First-principles data

1. β-Si3N4 (space group P63/m), B on Si's site next to interstitial H, in its lowest form at each charge: HSE06 (remark: the pair may not be bound; it may have changed its form; not checked against measurements) ε(0/-2) − E_VBM at -2% biaxial (001) strain 4.236 eV, ε(0/-2) − E_VBM at +2% biaxial (001) strain 4.087 eV
2. alpha-GaN, gallium self-interstitial (Ga_i), lowest-energy configuration for each charge state: HSE06 (remark: a charge isn't stable at this strain; not checked against measurements) ε(+3/+2) − E_VBM at -2% biaxial (001) strain 1.780 eV